Simulation summary

C16H12AgClN2O4S (P-1) by r2SCAN+rVV10 -> electric field gradient V_zz at Ag 13.5 ×10²¹ V/m², silver electric field gradient (EFG) asymmetry parameter 0.44, electric field gradient V_zz at S -21.6 ×10²¹ V/m², sulfur electric field gradient (EFG) asymmetry parameter 0.63, S quadrupolar coupling constant C_Q (absolute value) 36.2 MHz, maximum sulfur nuclear quadrupole resonance (NQR) frequency 19.3 MHz
C8H24Cl4N2Pb (Cmc21, no. 36) by r2SCAN+rVV10 -> electric field gradient V_zz at N 1.59 ×10²¹ V/m², nitrogen electric field gradient (EFG) asymmetry parameter 0.42, N quadrupolar coupling constant C_Q (absolute value) 0.785 MHz, maximum nitrogen nuclear quadrupole resonance (NQR) frequency 0.672 MHz, electric field gradient V_zz at Pb -3.82 ×10²¹ V/m², lead electric field gradient (EFG) asymmetry parameter 0.35